Zn(IO3)2 (space group P21) / r²SCAN+rVV10 / density: 5.39 g/cm³ / energy above competing phases: -85 meV/atom / cohesive energy: 3.09 eV/atom; vs measured: Zn(IO3)2 (phase not stated): density = 5.063 g/cm³ (278 K)